Computed values

Compound & Symmetry & Case & Functional & Remark & Result \\
\hline
Ta₂MoWSi₂C₆ & Cm & (001)-plane biaxial strain: -1.2% & PBEsol & - & density of states within about 0.4 eV of the Fermi level 0.396 states/eV per atom; energy relative to the unstrained cell 3.767 meV/atom; mean in-plane stress, positive in tension -4.181 GPa \\
Os2Rh5Cu & I4/mmm & on the lattice of Fe2Rh5Cu & r2SCAN & - & density of states within about 0.4 eV of the Fermi level 1.159 states/eV per atom \\
DyNiSb & P4₂/mmc & - & PBEsol & - & density of states within about 0.4 eV of the Fermi level 2.082 states/eV per atom; spin polarisation near the Fermi level -71.68 %; largest spin moment on one atom 4.650 μB; energy relative to the F-43m order 402.2 meV/atom \\
Sn₂Cu₅S₇ & C2 & - & v2-sregTM & - & density of states within about 0.4 eV of the Fermi level 0.388 states/eV per atom \\
Sr₃Li₂Fe₂O₅Se₂ & I4/mmm & - & LDA & - & density of states within about 0.4 eV of the Fermi level 0.313 states/eV per atom; spin polarisation near the Fermi level -28.01 %; largest spin moment on one atom 3.024 μB \\
Si₃C₂Sn & P3m1 & +1.5% (0001) biaxial strain, out-of-plane dimension fixed & r2SCAN & - & density of states within about 0.4 eV of the Fermi level 0.098 states/eV per atom; energy relative to the unstrained cell 6.537 meV/atom; mean in-plane stress, positive in tension 4.374 GPa \\
Hf2NiCu3AlGa & P3m1 & +2.25% biaxial strain in the (0001) plane & r2SCAN & - & density of states within about 0.4 eV of the Fermi level 0.388 states/eV per atom; mean in-plane stress, positive in tension 6.546 GPa \\
PbTaO3 & Pm-3m & - & LDA & - & density of states within about 0.4 eV of the Fermi level 0.386 states/eV per atom \\
URe2 & Cmcm & - & HSE12s & - & density of states within about 0.4 eV of the Fermi level 0.847 states/eV per atom \\
Ba₅ZnCd₅ & Amm2 & - & r2SCAN & - & density of states within about 0.4 eV of the Fermi level 0.866 states/eV per atom \\
MoFeGa & Imm2 & two-up, one-down spin sequence & HSE06 & doubtful: it relaxed to a cell whose proportions differ from the given one's by over 8% & density of states within about 0.4 eV of the Fermi level 0.375 states/eV per atom; spin polarisation near the Fermi level -6.45 %; largest spin moment on one atom 2.938 μB; energy relative to the parallel start -97.73 meV per Fe atom \\
Ag₁₂In₃Bi & Im3̄m & ε = -3.6% along [001], all other strain components zero & PBEsol & doubtful: the k-mesh, or the interpolation on it, may be too coarse & density of states within about 0.4 eV of the Fermi level 0.288 states/eV per atom \\
Sn₄Ta₄TeSe₃ & I4mm & (001)-plane biaxial strain: -1% & HSE06+D3(BJ) & - & density of states within about 0.4 eV of the Fermi level 0.427 states/eV per atom; energy relative to the unstrained cell 1.727 meV/atom; mean in-plane stress, positive in tension -1.399 GPa \\
Mn₂Co₃Zn & P3̄m1 & - & PBEsol & - & density of states within about 0.4 eV of the Fermi level 1.004 states/eV per atom; spin polarisation near the Fermi level 55.27 %; largest spin moment on one atom 2.519 μB \\
Ru5Ni2Ge4 & P3m1 & on the lattice of Co5Ni2Ge4 & PBEsol & - & density of states within about 0.4 eV of the Fermi level 0.634 states/eV per atom \\
NbWSe₂Te₂ & P3m1 & (0001)-plane biaxial strain: +1% & vdW-DF-cx & doubtful: the average over energy may be far from the value at the Fermi level itself, and can even change the other way & density of states within about 0.4 eV of the Fermi level 0.457 states/eV per atom \\
Hf3FeCo2 & P-3m1 & +6.75% shear strain between [11-20] and [1-100] & BEEF-vdW & - & density of states within about 0.4 eV of the Fermi level 0.697 states/eV per atom; spin polarisation near the Fermi level 20.31 %; largest spin moment on one atom 0.941 μB \\
NbSnPt2S8 & C2/m & - & HSE06 & - & density of states within about 0.4 eV of the Fermi level 0.157 states/eV per atom \\
LiNbIrAl & P-42m & +1.6% biaxial strain in the (100) plane & LDA & - & density of states within about 0.4 eV of the Fermi level 0.278 states/eV per atom \\
CoNi₄Ru₂Si₄ & P3m1 & at the lattice parameters of CoNi₄Ru₂Ge₄ & r2SCAN & - & density of states within about 0.4 eV of the Fermi level 0.768 states/eV per atom \\
W2Ru4IrPt & C2 & C2 order & SG4 & - & density of states within about 0.4 eV of the Fermi level 0.560 states/eV per atom \\
VAu₆Ni & P4/mmm & - & r2SCAN & - & density of states within about 0.4 eV of the Fermi level 0.869 states/eV per atom; largest spin moment on one atom 2.618 μB \\
MgSiB₄ & Immm & - & TM & - & density of states within about 0.4 eV of the Fermi level 0.154 states/eV per atom \\
V₁₂GeAs₃ & Fm3̄ & - & PBEsol & - & density of states within about 0.4 eV of the Fermi level 0.992 states/eV per atom \\